1. Hf (P6₃/mmc), W at a substitutional site: RPBE on r²SCAN geometries (remark: not checked against measurements) solution energy of W relative to bulk W 1.34 eV